Calculated properties

compound, space group, case, method, N(E) within ~0.4 eV of EF [states/eV per atom]
GeP2Se3Y6, #2, "neutral vacancy on the Se sublattice (site 2 of 2), 36-atom cell", r2SCAN, 0.294
Ru2TaTi, #65, -, r2SCAN, 0.956